Computed values

## Sc3AlN4 (P2/m), +1.5% biaxial strain in the (100) plane, other dimensions held
PET-OMAD-S (machine-learned potential) results
ΔE vs. the undeformed cell: 7.320 meV atom⁻¹
mean in-plane stress (negative in compression): 7.182 GPa

## Mn₂CuAu₃ (Cmmm, No. 65), +1.2% shear strain between [001] and [100]
MACE-MPA-0 (machine-learned potential) results
remark: doubtful: it relaxed to a cell whose proportions differ from the given one's by over 8%
ΔE vs. the undeformed cell: 0.495 meV atom⁻¹
shear stress τ: 0.802 GPa

## In₂Ga₂P₃Sb (Cm, No. 8), +3% biaxial strain in the (010) plane
GFN1-xTB (tight binding) results
ΔE vs. the undeformed cell: 17.07 meV atom⁻¹
mean in-plane stress (negative in compression): 3.518 GPa

## V₂W₂Mo₃ (C2/m, No. 12), -2.25% biaxial strain in the (001) plane, other dimensions held
PET-OMAD-S (machine-learned potential) results
ΔE vs. the undeformed cell: 27.76 meV atom⁻¹
mean in-plane stress (negative in compression): -14.05 GPa

## K₄WO₅ (I4, No. 79), +1% biaxial strain in the (110) plane
PBEsol results
ΔE vs. the undeformed cell: 0.255 meV atom⁻¹
mean in-plane stress (negative in compression): 0.339 GPa

## TiSnPtTe6 (Cm), -3.6% biaxial strain in the (010) plane
r²SCAN+rVV10 results
remark: doubtful: two programs disagree under rev-vdW-DF2
ΔE vs. the undeformed cell: 15.46 meV atom⁻¹

## pyrochlore Y₂V₂O₇, +0.75% biaxial strain in the (111) plane
SevenNet-0 (machine-learned potential) results
ΔE vs. the undeformed cell: 0.873 meV atom⁻¹
mean in-plane stress (negative in compression): 1.538 GPa

## MoW₃Te₈ (Imm2, No. 44), +2% biaxial strain in the (010) plane, other dimensions held
rev-vdW-DF2 results
remark: doubtful: two programs disagree under rev-vdW-DF2
ΔE vs. the undeformed cell: 9.458 meV atom⁻¹

## Nb₂V₃Mo (R3̄m, No. 166), -2% biaxial strain in the (0001) plane
r²SCAN+SOC results
ΔE vs. the undeformed cell: 11.48 meV atom⁻¹
mean in-plane stress (negative in compression): -5.945 GPa

## URhIn (P-62m), +0.5% biaxial strain in the (0001) plane
MACE-MPA-0 (machine-learned potential) results
ΔE vs. the undeformed cell: 0.250 meV atom⁻¹
mean in-plane stress (negative in compression): 0.374 GPa

## Al₅GaP₅As (Pmm2, No. 25), +2.25% shear strain between [001] and [010]
PET-OMAD-S (machine-learned potential) results
ΔE vs. the undeformed cell: 1.736 meV atom⁻¹
shear stress τ: 1.205 GPa

## Ruddlesden-Popper Ba₄Zr₃S₁₀ (I4/mmm, No. 139), -1.5% uniaxial strain along [110]
r2SCAN results
ΔE vs. the undeformed cell: 1.680 meV atom⁻¹
axial stress under uniaxial loading (tensile positive): -1.359 GPa

## cubic TiS₂, -1.6% uniaxial strain along [001]
PBEsol results
ΔE vs. the undeformed cell: 1.040 meV atom⁻¹
axial stress under uniaxial loading (tensile positive): -0.934 GPa

## YCuO₃ (R3̄c, No. 167), +1.6% biaxial strain in the (0001) plane, other dimensions held
SevenNet-l3i5 (machine-learned potential) results
ΔE vs. the undeformed cell: 7.137 meV atom⁻¹
mean in-plane stress (negative in compression): 6.317 GPa

## Ga3Al2P4Sb (R3m), -0.75% biaxial strain in the (11-20) plane
PBEsol results
ΔE vs. the undeformed cell: 1.071 meV atom⁻¹
mean in-plane stress (negative in compression): -1.075 GPa

## HfZrI4Cl2 (C2), -2% biaxial strain in the (001) plane
optB88-vdW results
ΔE vs. the undeformed cell: 3.481 meV atom⁻¹
mean in-plane stress (negative in compression): -0.911 GPa

## Ba₃Ta₂CrO₉ (P3̄m1, No. 164), -1% uniaxial strain along [0001]
MACE-MPA-0 (machine-learned potential) results
ΔE vs. the undeformed cell: 0.796 meV atom⁻¹
axial stress under uniaxial loading (tensile positive): -1.850 GPa

## LaYScAlO₆ (R3, No. 146), -0.5% uniaxial strain along [11-20]
LDA results
ΔE vs. the undeformed cell: 0.224 meV atom⁻¹
axial stress under uniaxial loading (tensile positive): -1.201 GPa

## Y₂MnZrS₆ (R3, No. 146), +1.6% biaxial strain in the (10-10) plane, other dimensions held
PET-OMat-S (machine-learned potential) results
ΔE vs. the undeformed cell: 4.829 meV atom⁻¹
mean in-plane stress (negative in compression): 2.021 GPa

## NpH₃ (P3̄m1, No. 164), +3.6% biaxial strain in the (0001) plane, other dimensions held
PBEsol results
remark: doubtful
ΔE vs. the undeformed cell: 16.02 meV atom⁻¹

## Mo₂SSe₃ (P3m1, No. 156), -1.5% biaxial strain in the (0001) plane
PET-OMat-S+D3(BJ) (machine-learned potential) results
ΔE vs. the undeformed cell: 6.146 meV atom⁻¹
mean in-plane stress (negative in compression): -3.502 GPa

## Na₂O (Fd3̄m, No. 227), +1% biaxial strain in the (111) plane
LDA results
ΔE vs. the undeformed cell: 0.531 meV atom⁻¹
mean in-plane stress (negative in compression): 0.221 GPa

## AlIn₂Se₃ (P1, No. 1), +2.4% uniaxial strain along [010]
r²SCAN+D3(BJ) results
ΔE vs. the undeformed cell: 3.315 meV atom⁻¹
axial stress under uniaxial loading (tensile positive): 1.598 GPa

## hexagonal diamond Si, -3.6% biaxial strain in the (11-20) plane
Stillinger-Weber (force field) results
ΔE vs. the undeformed cell: 29.86 meV atom⁻¹
mean in-plane stress (negative in compression): -6.700 GPa